First-principles data

compound & space group & case & method & remark & result & experimental value \\
\hline
Ti$_{8}$AlC$_{4}$ & I4/m & - & r2SCAN & - & total magnetic moment per atom 0.00 μB per atom & - \\
CuMoTe2S6 & Pm & - & r2SCAN+rVV10 & - & calculated density 4.12 g/cm3; decomposition energy ΔE$_{d}$ (compound minus competing phases) 79 meV per atom; cohesive energy 3.64 eV per atom; N(E$_{F}$) 0.16 per eV per atom & - \\
Fe6In7GaO21 & P63/m & double counting: following, kelvin: 600 & PBEsol+DMFT at 600 K, paramagnetic & - & DMFT gap in the paramagnetic phase 2.7 eV; maximum single-axis long-lived local moment of the paramagnetic phase from DMFT 4.69 Bohr magnetons; maximum instantaneous local moment along a single axis (DMFT) 4.71 Bohr magnetons & - \\
Rh$_{5}$Ge$_{3}$ & Pbam & - & r2SCAN & - & V/N 14.2 Å3/atom & - \\
GaAl$_{3}$O$_{6}$ & Pna2$_{1}$ & NM calculation & r2SCAN & - & V/N 9.3 Å3/atom & - \\
Ag2Zn3SiAs4 & I41/a & - & r2SCAN+rVV10 & - & V/N 21.9 Å3/atom & - \\
Ni$_{5}$B$_{3}$ & P4/ncc & - & r2SCAN & - & theoretical E$_{gap}$ 0.00 eV & - \\
AgPtSe$_{2}$ & P$\bar{1}$ & - & r2SCAN+rVV10 & - & E$_{form}$ -0.20 eV per atom & - \\
La2MgNiO5 & Pnma & - & r2SCAN+U & - & largest local moment 1.62 Bohr magnetons; magnetic polarization J 0.00 T; min(E$_{non}$-FM) − E$_{FM}$ -112 meV per magnetic atom & - \\
Ag$_{4}$TeO$_{5}$ & C2/c & - & HSE06 & - & theoretical E$_{gap}$ 1.00 eV & - \\
Ti3FeCo4B2 & P4/mbm & - & r2SCAN & - & calculated density 7.05 g/cm3; decomposition energy ΔE$_{d}$ (compound minus competing phases) 73 meV per atom; cohesive energy 5.47 eV per atom; N(E$_{F}$) 0.40 per eV per atom & - \\
SrLaAl & P$\bar{4}$m2 & - & r2SCAN & the magnetic order is undecided & total magnetic moment per atom 0.10 μB per atom & - \\
CoGaAl & I4/mmm & - & r2SCAN & - & calculated density 5.83 g/cm3; decomposition energy ΔE$_{d}$ (compound minus competing phases) 181 meV per atom; cohesive energy 3.90 eV per atom; N(E$_{F}$) 0.45 per eV per atom & - \\
CuZr2O5 & Cc & - & r2SCAN & - & largest local moment 0.60 Bohr magnetons; magnetic polarization J 0.00 T; min(E$_{non}$-FM) − E$_{FM}$ -60 meV per magnetic atom & - \\
SiN$_{2}$ & Pa$\bar{3}$ & - & r2SCAN & - & calculated density 4.27 g/cm3; decomposition energy ΔE$_{d}$ (compound minus competing phases) 390 meV per atom & - \\
tetragonal barium cyanamide & - & - & r2SCAN & - & E$_{form}$ -0.94 eV per atom & BaCN2 (phase not stated): formation enthalpy = -63.6 kcal/mol, or -0.689 eV/atom (298 K) \\
Ti$_{2}$Nb$_{3}$Fe$_{10}$Sn$_{5}$ & Imm2 & - & r2SCAN & - & calculated density 8.20 g/cm3; decomposition energy ΔE$_{d}$ (compound minus competing phases) 150 meV per atom; cohesive energy 4.56 eV per atom; N(E$_{F}$) 0.47 per eV per atom & - \\
Sc$_{3}$AlN$_{4}$ & Pmn2$_{1}$ & - & r2SCAN & - & calculated density 4.10 g/cm3; decomposition energy ΔE$_{d}$ (compound minus competing phases) 49 meV per atom; cohesive energy 6.35 eV per atom & - \\
YTiO$_{3}$ & Cc & - & r2SCAN+U & - & E$_{form}$ -3.55 eV per atom & - \\
ScTi$_{3}$Co$_{3}$Pd$_{9}$(0001) surface & P$\bar{3}$m1 & - & r2SCAN & - & surface energy σ 1.60 J/m² & - \\
NaBaV$_{2}$O$_{5}$ & P4/mmm & - & r2SCAN & - & E$_{form}$ -2.57 eV per atom & - \\
CrV$_{7}$Si$_{3}$BO$_{16}$ & R3m & - & r2SCAN & - & shear modulus 111 GPa; Young's modulus E 285 GPa & - \\
antiperovskite MgCo$_{3}$C & - & - & r2SCAN & - & V/N 10.7 Å3/atom & - \\
PbSnSe$_{2}$ & R$\bar{3}$m & - & r2SCAN+rVV10 & - & V/N 27.9 Å3/atom & - \\